At the r2SCAN+rVV10 with HSE06 band edges level, substitutional Si on the Al site in monoclinic aluminum selenide Al2Se3 (Cc, No. 9) (at (0, 0.08, 0), Wyckoff 4a) shows a (1−/1+) CTL above the VBM of 1.96 eV and a (1−/1+) CTL below the CBM of 1.01 eV.
At the DD-RSH-CAM level, a Nb vacancy in cubic barium gallium niobium oxide Ba2GaNbO6 (Fm-3m, No. 225) shows a (2+/3+) CTL above the VBM of 2.10 eV, a (2+/3+) CTL below the CBM of 3.73 eV, a (5−/2−) CTL above the VBM of 2.62 eV and a (5−/2−) CTL below the CBM of 3.21 eV.
According to r2SCAN+rVV10 with HSE06 band edges, substitutional N on the O site in leiteite ZnAs2O4 (atomic position 4e: 0.39, 0.63, 0.08) has a (0/1+) CTL above the VBM of 0.26 eV, a donor ionization energy (0/1+) of 4.59 eV, an acceptor ionization energy (1−/0) of 1.72 eV and a (1−/0) CTL below the CBM of 3.12 eV.
According to hybrid DFT (HSE06), As on Si's site next to Mg on Si's site in α-quartz SiO2 (P3221) (remark: the host may rearrange around As_Si–Mg_Si(+1)) has a (0/1+) CTL above the VBM of 1.37 eV and a donor ionization energy (0/1+) of 6.41 eV.
At the r2SCAN with HSE06 band edges level, interstitial O in BaSi4O9 (P321) shows a (0/2+) CTL above the VBM of 1.03 eV, a (0/2+) CTL below the CBM of 5.42 eV, an acceptor ionization energy (1−/0) of 3.32 eV, a (1−/0) CTL below the CBM of 3.13 eV, a (2−/1−) CTL above the VBM of 4.80 eV and a (2−/1−) CTL below the CBM of 1.65 eV.
According to hybrid DFT (HSE06), substitutional C on the O site in laurionite-type PbOHI (remark: further charges may be stable) has a (3+/4+) CTL above the VBM of 0.12 eV, a (3+/4+) CTL below the CBM of 3.57 eV, a (2+/3+) CTL above the VBM of 0.70 eV, a (2+/3+) CTL below the CBM of 2.98 eV, a (1+/2+) CTL above the VBM of 1.68 eV and a (1+/2+) CTL below the CBM of 2.00 eV.
According to hybrid DFT (HSE06), substitutional Mg on the In site in monoclinic rubidium indium sulfide RbIn5S8 (C2/m, No. 12) (Wyckoff 2d, x = 0, y = 0.5, z = 0.5) has a (1−/1+) CTL above the VBM of 0.54 eV and a (1−/1+) CTL below the CBM of 1.79 eV.
According to r2SCAN with HSE06 band edges, a H interstitial defect in monoclinic calcium vanadium oxide CaV2O6 (C2/m, No. 12) has a (0/1+) CTL above the VBM of 2.97 eV and a donor ionization energy (0/1+) of 1.54 eV.
At the r2SCAN with HSE06 band edges level, Eu on Dy's site in Sr2DyNbO6 (P21/c) (remark: 4f levels left out) shows a (1+/2+) CTL above the VBM of 0.84 eV, a (1+/2+) CTL below the CBM of 4.03 eV, a (0/1+) CTL above the VBM of 1.30 eV, a donor ionization energy (0/1+) of 3.57 eV, an acceptor ionization energy (1−/0) of 3.70 eV and a (1−/0) CTL below the CBM of 1.17 eV.
At the hybrid DFT (HSE06) level, substitutional N on the O site in monoclinic wolframite NbScO4 (Wyckoff site 4g, x = 0.28, y = 0.39, z = 0.06) (remark: further charges may be stable) shows a (1+/3+) CTL above the VBM of 2.00 eV, a (1+/3+) CTL below the CBM of 3.21 eV, a (0/1+) CTL above the VBM of 2.04 eV, a donor ionization energy (0/1+) of 3.17 eV, an acceptor ionization energy (1−/0) of 2.06 eV and a (1−/0) CTL below the CBM of 3.14 eV.
At the r2SCAN with HSE06 band edges level, interstitial Ge in SrGeO3 (P-1) (remark: further charges may be stable) shows a (2+/4+) CTL above the VBM of 1.69 eV, a (2+/4+) CTL below the CBM of 3.56 eV, a (0/2+) CTL above the VBM of 3.50 eV and a (0/2+) CTL below the CBM of 1.75 eV.
At the hybrid DFT (HSE06) level, substitutional Mg on the Ga site in tetragonal ordered Ga0.5Al0.5Sb (I-42d, No. 122) shows an acceptor ionization energy (1−/0) of 0.02 eV and a (1−/0) CTL below the CBM of 1.39 eV.
At the r2SCAN with HSE06 band edges level, a H interstitial defect in tetragonal NdOCl (P4/nmm, No. 129) (remark: 4f levels left out) shows a (1−/1+) CTL above the VBM of 4.06 eV and a (1−/1+) CTL below the CBM of 2.00 eV.
According to r2SCAN with HSE06 band edges, Mg on Li's site in Li5TaO5 (C2/m) (site 4i at 0.29 0 0.15) (remark: further charges may be stable) has a (0/1+) CTL above the VBM of 4.70 eV and a donor ionization energy (0/1+) of 0.67 eV.
At the r2SCAN with HSE06 band edges level, Ca on Rb's site in RbH2I3O9 (P1) (site 1a at 0.28 0.63 0.3) shows a (1−/1+) CTL above the VBM of 2.93 eV and a (1−/1+) CTL below the CBM of 1.91 eV.
According to r2SCAN with HSE06 band edges, interstitial F in SrSnF6 (Fm-3m) has a (0/1+) CTL above the VBM of 1.29 eV, a donor ionization energy (0/1+) of 6.80 eV, an acceptor ionization energy (1−/0) of 2.94 eV and a (1−/0) CTL below the CBM of 5.16 eV.
At the hybrid DFT (HSE06) level, N on O's site in NaHf2(AsO4)3 (R-3c) (site 36f at 0.01 0.19 0.19) shows a (0/1+) CTL above the VBM of 1.58 eV, a donor ionization energy (0/1+) of 4.61 eV, an acceptor ionization energy (1−/0) of 2.67 eV and a (1−/0) CTL below the CBM of 3.52 eV.
According to hybrid DFT (HSE06), Pr on Li's site in LiPrO2 (P21/c) (remark: 4f levels left out) has a (1+/2+) CTL above the VBM of 4.04 eV, a (1+/2+) CTL below the CBM of 0.91 eV, a (0/1+) CTL above the VBM of 4.31 eV, a donor ionization energy (0/1+) of 0.65 eV, an acceptor ionization energy (1−/0) of 4.55 eV and a (1−/0) CTL below the CBM of 0.41 eV.
According to hybrid DFT (HSE06), substitutional Cl on the F site in orthorhombic calcium fluoride CaF2 (Pnma, No. 62) (Wyckoff 4c, x = 0.48, y = 0.25, z = 0.84) (remark: further charges may be stable) has a (2+/4+) CTL above the VBM of 0.06 eV, a (2+/4+) CTL below the CBM of 9.96 eV, a (0/2+) CTL above the VBM of 1.63 eV and a (0/2+) CTL below the CBM of 8.39 eV.
At the r2SCAN+rVV10 with HSE06 band edges level, Ce on Mg's site in wurtzite MgSe (P63mc) (remark: further charges may be stable) shows a (1+/2+) CTL above the VBM of 0.26 eV, a (1+/2+) CTL below the CBM of 3.42 eV, a (0/1+) CTL above the VBM of 3.34 eV and a donor ionization energy (0/1+) of 0.35 eV.
At the r2SCAN with HSE06 band edges level, substitutional Tb on the Na site in rhombohedral NaSn2P3O12 (R-3c, No. 167) (remark: further charges may be stable; 4f levels left out) shows a (0/2+) CTL above the VBM of 3.08 eV and a (0/2+) CTL below the CBM of 2.28 eV.
At the hybrid DFT (HSE06) level, a Ca vacancy in monoclinic calcium niobium oxide Ca4Nb2O9 (P2_1/c, No. 14) (atomic position 4e: 0.41, 0.05, 0.16) (remark: further charges may be stable; By its imaginary polar vibration the perfect crystal would distort at 0 K, and these numbers are for the undistorted form) shows a (2+/4+) CTL above the VBM of 0.67 eV, a (2+/4+) CTL below the CBM of 3.93 eV, a (2−/2+) CTL above the VBM of 1.55 eV and a (2−/2+) CTL below the CBM of 3.05 eV.
At the hybrid DFT (HSE06) level, a Zn vacancy in cubic ordered Mg0.75Zn0.25Te (P-43m, No. 215) shows a (2−/1−) CTL above the VBM of 0.99 eV and a (2−/1−) CTL below the CBM of 1.83 eV.
According to r2SCAN+rVV10 with HSE06 band edges, a H interstitial defect in fibrous red P has a (1−/1+) CTL above the VBM of 1.56 eV and a (1−/1+) CTL below the CBM of 0.78 eV.